At the r2SCAN level, an O atom (bonded to 2 In, 1 Ga and 1 Zn; 2.41 Å from the defect) at an O vacancy (charge 0; the missing O was bonded to 2 In, 1 Ga and 1 Zn; nearest metals Ga at 2.0 Å, Zn at 2.5 Å, In at 2.6 Å, In at 2.9 Å and Zn at 3.3 Å) in amorphous InGaZnO4 of low density (4.75 g/cm³) (remark: not checked against measurements; a learned potential made the glass; with the core hole its sign may differ) shows an initial-state O 1s binding-energy shift (relative to its element's mean in the defect-free film) of 0.55 eV and an initial-state O 1s binding-energy shift (relative to the same atom without the defect) of 0.06 eV.